First-principles data

Task: estimate the DD-RSH-CAM result for Y-site Mg in rhombohedral yttrium oxyfluoride.
Answer: Mg–F nearest-neighbour bond length for charge +2 1.95 Å, off-centre displacement of the Mg atom at charge +2 0.63 Å, Mg–O nearest-neighbour bond length for charge +1 2.00 Å, off-centre displacement of the Mg atom at charge +1 0.49 Å, Mg–O nearest-neighbour bond length for charge -1 2.03 Å and off-centre displacement of the Mg atom at charge -1 0.38 Å